DFT results

Al4Ru2Ti3Sc3 (I4/mmm) was studied in vdW-DF-cx (remark: doubtful: it includes the strain energy of another functional's geometry), where its energy of mixing from Sc3RuAl2 and Ti3RuAl2 in the P4/mmm structure equals 14.91 meV/atom.